- ordered Sr0.25Ca0.75AuSb (Fmm2): DFT (PBEsol) (remark: doubtful: the cell and its end members may not have kept one structure) excess enthalpy over a mechanical mixture of P-6m2 SrAuSb and P-6m2 CaAuSb 5.322 meV per atom